[r²SCAN+rVV10] fluorinated wurtzite ZnO(10-10) with 11.9 F per nm², surface F atom (bonded to Si of the adsorbate; 0.1 Å above the adsorbate-free surface's top heavy atom) beside reacted SiH2Cl2 (split into ClFH2Si (with F from the slab, with no bond to the surface) and Cl (on Zn)), at a coverage of 0.75/nm² (remark: the surface is metastable, as it has a lower form; other products may be lower): r(F_surf–Si_ads) = 1.62 angstrom
[r²SCAN+rVV10] monoclinic HfO2(001) after amination, with bridge-bonded NH2 at 3.8 nm⁻² and bridge-bonded OH at 3.8 nm⁻², F atom (bonded to Si; one of 2 alike) of intact adsorbed SiF4, at a coverage of 0.95/nm² (remark: the surface is metastable, as it has a lower form): length of the F–Si bond = 1.64 angstrom, vertical distance above the highest heavy atom of the adsorbate-free surface = 1.4 angstrom
[HSE06 at r²SCAN's lattice] 4H-silicon carbide (space group P6_3mc, hexagonal), fluorine-magnesium pair (F_C–Mg_Si), 4H, q = -1, Cs symmetry: F–Si bond length at the defect = 1.637 angstrom